Computed values

V4CrRh in Cmmm / r²SCAN / enthalpy of formation: -0.2 eV atom⁻¹
Li3Te2 in P-1 / r²SCAN / enthalpy of formation: -1.0 eV atom⁻¹
MoCdTe₂ in Pm / r2SCAN+rVV10 / enthalpy of formation: -0.3 eV atom⁻¹
Bi₂Ir₃Ta₃ in Cm / r2SCAN+rVV10 / enthalpy of formation: -0.4 eV atom⁻¹
Ta3Os2C3 in I4/mmm / r²SCAN / enthalpy of formation: -0.4 eV atom⁻¹
MoFeGe in Pnma / r²SCAN / enthalpy of formation: 0.0 eV atom⁻¹
Mn3Al2SiO10(OH)2 in Pm / r2SCAN+rVV10 / enthalpy of formation: -2.4 eV atom⁻¹
Yb₂Si in Fm3̄m / r²SCAN / enthalpy of formation: -0.5 eV atom⁻¹
L12 CrPt3 in Pm-3m / r²SCAN / enthalpy of formation: -0.3 eV atom⁻¹
TiCrF₈ in P4₁2₁2 / r2SCAN+U+rVV10 / enthalpy of formation: -3.1 eV atom⁻¹
Ru₂SnSe₄ in P6₃/mmc / r2SCAN+rVV10 / enthalpy of formation: -0.2 eV atom⁻¹
Tl2Cd3Te4 in P-4m2 / r2SCAN+rVV10 / enthalpy of formation: -0.4 eV atom⁻¹
Ga4Ge3 in C2/m / r²SCAN / enthalpy of formation: 0.1 eV atom⁻¹
VYLiO₄ in Cmcm / r²SCAN / enthalpy of formation: -3.0 eV atom⁻¹
PdAl₂O₄ (palladium aluminate) in P4₂/mcm / r²SCAN / enthalpy of formation: -2.4 eV atom⁻¹
IrSnTeSe₆ in P3̄m1 / r2SCAN+rVV10 / enthalpy of formation: -0.2 eV atom⁻¹